First-principles data

intermetallic CaLa$_2$Ir$_9$ (space group R$\bar{3}$m) / r²SCAN / theoretical band gap E$_g$ 0.00 eV